First-principles data

HfF4(100) facet, reaction Hf* + 4 F* + 2 CH3CN(g) → Hf vacancy + HfF4(CH3CN)2(g) at a top Hf atom (originally bonded to 6 F), in-plane supercell area: 1.52 nm2 | rev-vdW-DF2//r²SCAN+rVV10 (remark: not checked against measurements) | net reaction energy per atom removed: 1.51 eV